Computed values

CaYPd6 in P-6m2, Ca_Y[0], 48-atom cell, from the pure elements by TM (remark: doubtful: it includes the strain energy of another functional's geometry) → E_form 1.6 eV